* Co2NiPtN (cobalt nickel platinum nitride) (P4/mmm): r2SCAN site moments (Co) 1.77 μB, site moments (Ni) 0.54 μB, site moments (Pt) 0.30 μB, site moments (N) 0.11 μB
* GeVSe$_{3}$ (#11): HSE06 calculated band gap 0.00 eV
* Ca$_{3}$MgPt$_{8}$ (#160): r2SCAN interband ε2 (3 eV) 11, interband ε2 (5 eV) 6.0
* Hf(HPO$_{3}$)$_{2}$ (#147): r2SCAN+rVV10 electron density of states mass 1.1 m_e, effective density of conduction states at 300 K 2.8e+19 per cm³, distance to the next conduction band 0.34 eV, hole mass 3.2 m_e, hole density of states mass 4.8 m_e, effective density of valence states at 300 K 2.7e+20 per cm³
* Cs$_{3}$Ca$_{2}$CdF$_{9}$ (#164): r2SCAN calculated band gap 6.51 eV
* TlAgSbBr$_{6}$ (#163): r2SCAN+rVV10 field gradient Vzz (Tl) -0.87 ×10²¹ V/m², field gradient's asymmetry (Tl) 0.00, field gradient Vzz (Ag) 1.15 ×10²¹ V/m², field gradient's asymmetry (Ag) 0.00, field gradient Vzz (Sb) 1.17 ×10²¹ V/m², field gradient's asymmetry (Sb) 0.00
* Rb$_{2}$CrCl$_{3}$F (#71): r2SCAN+U+rVV10 nearest neighbours (Cr–F) 2.01 Å, nearest neighbours (Cr–Cl) 2.58 Å, nearest neighbours (Rb–Cl) 3.19 Å
* BaFe$_{4}$O$_{7}$ (#176): r2SCAN Neel temperature 979 K, mean field temperature 1360 K, Curie Weiss temperature -1280 K, magnon bandwidth 178 meV, fastest magnon speed 41 km/s; vs expt.: BaFe4O7 (phase not stated): Néel temperature = 945 K (Mossbauer spectroscopy)
* Pt2NiIn (I4/mmm): r2SCAN states at the Fermi level 0.54 per eV per atom
* Sc$_{3}$PtAl$_{3}$Ge$_{2}$ (#189): r2SCAN calculated band gap 0.00 eV
* Ti3TaC4 (Cmmm): r2SCAN interband ε2 (3 eV) 18, interband ε2 (5 eV) 11
* Cu$_{2}$PtS$_{4}$ (#74): r2SCAN mean Bader charge (Cu) 0.68 e, mean Bader charge (Pt) 0.56 e, mean Bader charge (S) -0.48 e
* Ba$_{5}$TeS$_{4}$ (#12): r2SCAN+rVV10 gap slope with pressure -51.6 meV/GPa, calculated gap slope with log volume 2.18 eV, calculated least direct gap slope with log volume 2.11 eV, hydrostatic bulk modulus 42.2 GPa
* MnFe2AuN (manganese iron gold nitride) (P4/mmm): r2SCAN shear modulus 57.0 GPa, Young's modulus 155 GPa, Poisson ratio 0.36, density 10.4 g/cm³, hydrostatic bulk modulus 184 GPa, universal anisotropy index 1.8
* BaMgBe2Cl8 (barium magnesium beryllium chloride) (R-3): HSE06 calculated least direct gap 6.63 eV, calculated band gap with spin-orbit coupling 6.54 eV
* Ca$_{2}$CoRh$_{2}$Ir$_{2}$B$_{4}$ (#69): r2SCAN nearest neighbours (Co–B) 2.03 Å, nearest neighbours (Ir–B) 2.13 Å, nearest neighbours (Rh–B) 2.21 Å, nearest neighbours (Ca–B) 2.95 Å